K2TiCl2I4 (C2/m, monoclinic)
functional: r2SCAN+D3(BJ)-ATM
E_f: -1.69 eV per atom